Within r²SCAN, an In atom (bonded to 5 O; to 6 O without the defect; 3.44 Å from the defect) at interstitial H (charge -1; as H on metal; nearest metals In at 1.9 Å, In at 2.0 Å, Ga at 3.0 Å, In at 3.1 Å and In at 3.4 Å) in indium gallium oxide (amorphous, 3 In per 1 Ga) (remark: such values missed their lab check, which had only other elements; a learned potential made the glass; usually not the lowest form at this charge; includes a lasting rearrangement of the glass) is found to have a ¹¹⁵In nuclear quadrupole coupling constant (C_Q) of -294 MHz and a quadrupole asymmetry parameter η of 0.47.
Within transition-state theory on r2SCAN+rVV10, MoO2Br2 adsorbed on Si(100)-2×1:H, with a single H on every dimer atom (simulation cell cross-section 1.18 nm²) (remark: not checked against measurements) is found to have a common logarithm of k_des in s⁻¹ for the molecularly adsorbed species leaving intact at 150 °C of 12.7.
Within rev-vdW-DF2, splitting of AlH(CH3)2I* into AlH(CH3)I* + CH3* on the mixed aluminum/scandium-terminated Al3Sc(111) surface (remark: this method missed its lab check; only an estimate, as no saddle converged; further bonds break past the saddle) is found to have a reaction barrier measured from the adsorbed reactant of 0.94 eV.
Al at the Σ5 (210)[001] symmetric tilt grain boundary in fcc Cu (1.17 solute atoms per nm²) was studied in RPBE (remark: the same calculation in r2SCAN missed its lab check), where its strongest-binding-site segregation energy, relative to the most stable site in bulk Cu (negative if bound) equals -0.09 eV.
Within r²SCAN, an In atom (bonded to 5 O; 3.39 Å from the defect) at interstitial H (charge +1; as a hydroxyl; nearest metals Zn at 2.3 Å, In at 2.6 Å, In at 2.6 Å, Zn at 2.6 Å and In at 2.9 Å) in indium zinc oxide (amorphous, 2 In per 1 Zn) (remark: such values missed their lab check, which had only other elements; a learned potential made the glass) is found to have a ¹¹⁵In nuclear quadrupole coupling constant (C_Q) of -87 MHz and a quadrupole asymmetry parameter η of 0.54.
HfCp(NMe2)3 adsorbed on amorphous SiO2 with 4.1 Si-CH3 per nm² (not dissociated, surface concentration 0.69E14 cm-2) was studied in rev-vdW-DF2//r2SCAN+rVV10 (remark: not checked against measurements; one small patch, and a learned potential made the glass), where its energy of adsorption, negative when adsorption is favorable equals -0.69 eV.
rutile-structured TiO2 with 2 lanthanum substituted for titanium and 1 missing oxygen atom per 8 formula units (coherent epitaxial (101) film on SnO2, most stable of the arrangements tested, P1 structure) was studied in GGA-PBEsol (remark: not checked against measurements; the rutile cell is probably only metastable; the rutile cell is partly reconstructed; for one orientation of the dopants), where its lowest zone-center optical phonon frequency of the 23-atom cell without LO-TO splitting equals 65 1/cm and its highest Γ-point optical phonon frequency (23-atom cell, without LO-TO splitting) equals 846 1/cm.
Within r²SCAN, SrPt2Cd4 (space group P4_2/mnm, #136) (relaxed using the r2SCAN functional) is found to have an a-axis ρ₀λ figure of merit in the constant-mean-free-path approximation of 17.5 ×10⁻¹⁶ Ω m², a ρλ along the c axis at constant λ of 11.9 ×10⁻¹⁶ Ω m² and a resistivity-mean free path product ρλ in the constant-λ approximation (from the orientationally averaged conductivity) of 15.1 ×10⁻¹⁶ Ω m².
Within HSE06 on r2SCAN geometries, an In atom (bonded to 5 O; 2.65 Å from the defect) at an O vacancy holding two H (charge +2; as one H on metal and a hydroxyl; the missing O was bonded to 2 In, 1 Ga and 1 Zn; nearest metals Ga at 1.7 Å, In at 2.2 Å, Zn at 2.6 Å, In at 2.7 Å and Ga at 3.7 Å) in amorphous In-Ga-Zn oxide (In:Ga:Zn = 1:3:2) (remark: such values missed their lab check, which had only other elements; a learned potential made the glass) is found to have a ¹¹⁵In nuclear quadrupole coupling constant (C_Q) of -453 MHz.
interstitial N at the NiAl(110)/O-terminated α-quartz SiO2(0001) interface (area per solute 1.74 nm², supercell with 15:8 surface cells, rotation angle 30°, in-plane strains in SiO2 of 2.9% and 0.8%) was studied in RPBE (remark: the same calculation in r2SCAN missed its lab check; an idealized interface, with no sites tried inside the SiO2; the partner has distorted; the fracture surfaces are metastable; the conductor would break within itself first; the bare oxygen-rich face may have a lower form), where its solute-induced change in the work of separation per solute atom in the Rice-Wang model, solute on the NiAl side after fracture (negative = embrittling) equals -0.45 eV.
substitutional Ni on the Si sublattice at the Σ5 (310)/[001] STGB in fluorite NiSi2 (antisite atoms at a planar density of 1 per 0.92 nm²) was studied in GGA-PBEsol (remark: not checked against measurements), where its minimum segregation energy over all sites, relative to a substitutional site in bulk NiSi2 (negative if bound) equals 0.19 eV.
Within PBEsol (partly with r2SCAN force constants) + T-matrix and Boltzmann transport, As on B's site in zinc-blende BP (space group F-43m) (neutral, 1e20 defects/cm³) (remark: the same calculation in r2SCAN missed its lab check; rough, as its electronic state depends on the k-points) is found to have a lattice thermal conductivity κL at 300 K for a boundary mean free path of 20 nm of 25.5 W/m·K, a lattice thermal conductivity κL at 300 K for a boundary mean free path of 100 nm of 53.6 W/m·K and a lattice thermal conductivity κL at 300 K for a boundary mean free path of 1000 nm of 82.9 W/m·K.
An N atom (bonded to 3 Si of the surface) of adsorbed atomic N on adsorbate-free CoSi2(111) cut to expose an intact Si-Co-Si sandwich layer (θ = 0.91 nm⁻²) was studied in r2SCAN+rVV10 (remark: a bond of the surface opens), where its shortest N–Si bond length to the surface equals 1.79 Å, its longest N–Si bond length to the surface equals 1.89 Å and its z coordinate relative to the highest non-hydrogen atom of the slab without adsorbate equals -0.2 Å.
A Ru_i center in 2H-tungsten(IV) selenide (space group P6_3/mmc, #194) (optimal growth conditions for doping, Ru at 0 eV on a chemical-potential scale where the pure element is 0) was studied in r2SCAN+rVV10 with HSE06 band edges (remark: a lower state may be missing; not checked against measurements), where its E_form at the VBM (q = +2) equals 3.01 eV, its E_form at the VBM (q = +1) equals 3.25 eV, its E_form at the VBM (q = 0) equals 3.78 eV, its E_form at the VBM (q = -1) equals 4.70 eV, its E_form at the VBM (q = -2) equals 5.91 eV and its formation energy ΔEf with the Fermi level at the center of the bandgap equals 3.78 eV.
the reaction TiF4* + Si* → TiF3* + SiF* on Si-terminated C49-TiSi2(021) (axes a < c < b) was studied in harmonic transition-state theory on rev-vdW-DF2 (remark: this method missed its lab check on barriers; DFT didn't follow the whole path), where its log10 of the forward rate coefficient in s⁻¹ per surface site at 200 °C, for unit coverages of the reactants equals 8.9, its log10 of the forward rate coefficient in s⁻¹ per surface site at 300 °C, for unit coverages of the reactants equals 9.4 and its log10 of the forward rate coefficient in s⁻¹ per surface site at 400 °C, for unit coverages of the reactants equals 9.7.
Within ωB97M-V//r2SCAN+rVV10, F2 on H-terminated Si0.5Ge0.5(100)-(2×1), with one H per dimer atom (coverage 0.82 per nm², reacted: split into 2 × F (on Si), 1 F-F bond opened) (remark: not checked against measurements; one random arrangement of the alloy) is found to have an adsorption energy of the reacted state relative to the gas-phase molecule (negative if exothermic) of -8.28 eV.
Within r2SCAN+rVV10, tetrakis(dimethylamido)hafnium adsorbed on amorphous MoO3 with 4.1 OH per nm² (a model of molybdenum's native oxide) (1.46 nm² cell) (remark: an electron probably moves on adsorption; one patch of a glass that a learned potential made) is found to have a change in surface dipole moment per simulation cell upon adsorption (positive when its positive end faces outward) of 1.25 e Å, a ΔE_ZPE of adsorption of 0.07 eV and an entropy change upon adsorption within the harmonic approximation, T = 250 °C, p = 1 bar of -240 J/(mol K).
A Ga atom (bonded to 5 O at 1.85 to 2.22 Å) in amorphous InGaZnO4 cooled from the melt at 3 K/ps (quenched sample no. 2, free of defects) was studied in r2SCAN with semicore states (remark: such values missed their lab check; a learned potential made the glass), where its ⁷¹Ga quadrupolar coupling constant C_Q equals -19.4 MHz.
a Si dangling bond (backed by three O) with added F near the interface of SiO2 on Si(001) (model 4) (at a depth of 3.8 Å in amorphous SiO2 from interface 1) was studied in HISS (remark: one site in one model; the site was built around H, so may be tight; a lower structure may be missing; not checked against measurements), where its E_bind of F (isolated-atom reference, positive = stable against loss of the atom), same charge 0 with and without the atom equals 7.07 eV, its F detachment energy to a free atom (electron chemical potential at the Si valence band top, positive if bound) equals 5.63 eV, its dissociation energy to release a free F atom with the Fermi level at midgap of Si (positive if bound) equals 6.33 eV and its dissociation energy to release a free F atom with the Fermi level at the CBM of Si (positive if bound) equals 7.04 eV.
Within r2SCAN-D4//ωB97X-D3(BJ), gaseous NbEtF4 (name: ethyltetrafluoroniobium) (remark: not checked against measurements) is found to have a vertical IE of 10.34 eV, an adiabatic ionization energy of 9.06 eV, an EA_vert of 0.68 eV, an EA (adiabatic) of 1.36 eV and a vertical detachment energy (VDE) of the anion of 1.79 eV.
The reaction [C4H9S]* + ZrCl4 → Cl* + [C4H9S]ZrCl3* at a full inhibitor layer of butanethiol (bound by BuSH → C4H9S* + ½ H2; 5.6 per nm²), less one molecule per cell, on bare TiN(100) (1.78 nm² cell) was studied in optB88-vdW//r2SCAN+rVV10 (remark: not checked against measurements; from a constrained structure, not a true saddle; the reference layer relaxed to a lower form), where its ETS − E(separated reactants) equals 0.62 eV.
an isolated pair of neutral He and Ca atoms (lowest electronic state found, head-on collision, by centre-of-mass energy) was studied in scalar-relativistic MP2 (remark: not checked against measurements), where its r_min at 1 eV equals 1.915 Å, its r_min at 3 eV equals 1.514 Å, its r_min at 10 eV equals 1.175 Å, its r_min at 30 eV equals 0.862 Å, its r_min at 100 eV equals 0.558 Å and its r_min at 300 eV equals 0.3671 Å.
Within HSE, regular Al-O bond near the a-Al2O3/a-InGaZnO4 interface (0.3 Å into the amorphous InGaZnO4 from interface 1, total charge 0, reaction: among the atoms of Al-O + HF, a step that breaks In-O, In-O, In-O, In-O, In-O, O-Al and O-H and forms In-F, In-O, In-O, In-O, In-O, O-Al and O-H) (remark: one path at one site in one model; may include a change elsewhere in the stack; not checked against measurements) is found to have an energy of reaction (final minus initial state) of 0.18 eV.
Within HSE, interstitial H in amorphous In-Ga-Zn-O with an In:Ga:Zn atomic ratio of 4:2:3 (model 5 (168 atoms/cell), Fermi level at EC, reservoir ½H2) (remark: a learned potential made the glass; not checked against measurements; the trap may ionise in a larger cell; includes a lasting rearrangement of the glass) is found to have a most-stable-site formation energy (charge -1, OH plus two adjacent trapped electrons) of 0.38 eV.